Al5As2GaPSb3 (space group Cm) by DFT-r2SCAN → volume 25.5 Å³/atom
ClKORb2 (space group Cmcm) by DFT-PBEsol → volume 28.4 Å³/atom
Co3Ni (space group R-3m) by DFT-PBEsol → volume 10.4 Å³/atom
AgCu2FePd5 (space group Fmm2) by MACE-MPA-0 (machine-learned potential) → volume 14.6 Å³/atom
Te4W3 (space group R-3) by DFT-PBEsol → volume 24.9 Å³/atom
ordered Mg0.8Zn0.2S0.6Se0.4 (space group Cm) by DFT-HSE06 → volume 23.5 Å³/atom
Ta4Ga2C (space group Pbam) by MACE-MPA-0 (machine-learned potential) → volume 15.8 Å³/atom
ordered Sc0.5In0.5N (space group P3m1) by DFT-r2SCAN → volume 14.9 Å³/atom
S3Te4Zn7 (space group Imm2) by DFT-r2SCAN → volume 24.4 Å³/atom
Pt3Sc2Ti3Y (space group Amm2) by DFT-r2SCAN → volume 19.2 Å³/atom
Ta5Co (space group Cmmm) by DFT-PBEsol → volume 16.4 Å³/atom
ordered Zn0.5Hg0.5Se0.125S0.125Te0.75 (space group Cm) by Stillinger-Weber (force field) → volume 29.1 Å³/atom